DFT results

| Crystal | Case | Theory | Remark | Result |
|---|---|---|---|---|
| ZrO2 in space group Pca2₁ (No. 29) | (101) film at +2% biaxial strain, uniform polarization reversal through the tetragonal structure | HSE06 on r²SCAN+rVV10 geometries | not checked against measurements | transition-state energy for polarization switching, relative to the initial polar state 23.8 meV per formula unit |
| polar orthorhombic (Pca21) HfO2 with Ca on 6.25% of the cation sites and compensating vacancies on 3.12% of the O sites | (001) film at 0% biaxial strain, one quasi-random Hf30Ca2O62 cell, uniform polarization reversal through the tetragonal structure | PBEsol | not checked against measurements; the tetragonal structure is distorted | transition-state energy for polarization switching, relative to the initial polar state 56.0 meV per formula unit; E_reversed − E_initial (dopants fixed in place) 37.8 meV per formula unit; half the switched polarization along c 45.1 μC/cm2 |